Calculated properties

The vacancy–carbon complex (V_N–C_N) in wurtzite AlN (charge +3, spin 1/2, about Cs symmetry, nucleus: Al with 2 N at 1.80 Å and 1 C at 1.89 Å, 1.89 Å from the atom with the most spin) was studied in PBEsol on HSE06 geometries, where its ²⁷Al nuclear quadrupole coupling constant (NQCC) equals 30.8 MHz and its net unpaired spin inside the atomic Voronoi polyhedron equals -0.003 electrons.
Within PBEsol on HSE06 geometries, the hydrogen–hydrogen complex (Hᵢ–Hᵢ) in α-Al₂O₃ (space group R3̄c) (charge +1, spin 1/2, about C1 symmetry, nucleus: Al with 6 O at 1.90 to 1.93 Å and 1 H at 1.98 Å, 1.98 Å from the atom with the most spin) (remark: this charge is never the stable one) is found to have a ²⁷Al nuclear quadrupole coupling constant (NQCC) of 0.27 MHz and a net unpaired spin inside the atomic Voronoi polyhedron of 0.001 electrons.